{"formula": "Zr₃S₂Se₄", "sg": "C2/m, monoclinic", "case": "2D form, 2 layers", "xc": "rVV10", "cleaving energy [J/m^2]": 0.40}
{"formula": "Sr2ScIr4Ge3", "sg": "P-4m2", "xc": "rMS-RPBEl", "density of states N(E) averaged over approximately EF ± 0.4 eV [states/eV per atom]": 0.443}
{"formula": "Pd₃HfTe₇Se", "sg": "P3m1, trigonal", "case": "lead substitutional on palladium (site 3 of 3), 1 in 9", "xc": "rVV10", "density of states N(E) averaged over approximately EF ± 0.4 eV [states/eV per atom]": 0.466}
{"formula": "FePdNi", "sg": "I4mm", "case": "(100) surface, 5.2 Å film", "xc": "hybrid DFT (HSE06)", "density of states N(E) averaged over approximately EF ± 0.2 eV [states/eV per atom]": 0.443, "electron spin polarization in an energy window around EF [%]": -33.83}